First-principles data

Formula & Case & Method & Remark & Result \\
\hline
borosilicate glass Si-O scission by H3PO4 (aqueous, cluster model SiF3-OB(OH)2) & explicit solvation by 3 further H2O, 1 mol dm⁻³ etchant, by an associative mechanism & ωB97M-V/SMD//B3LYP-D4 & this method missed its lab check & G(product complex) − G(separated reactants) at 25 °C 7.2 kJ mol⁻¹ \\
monolayer WS2 capped with amorphous HfO2 & Hf atom (bonded to 5 O at 1.92 to 2.19 Å; 2.5 Å from the defect's centre; 6.7 Å into the amorphous HfO2 from the interface) at an O vacancy (charge +2; 5.2 Å into the amorphous HfO2 from the interface) in a stack & r²SCAN ΔSCF on HSE06+D3(BJ) geometries & atoms' shifts narrowly missed their lab check; one small model of the interface; includes a wider rearrangement of the stack; the frozen core made Hf's shifts 21% too large in test molecules & Hf 4f XPS peak shift toward higher binding energy from the average position inside the amorphous HfO2 before the defect is introduced 0.74 eV \\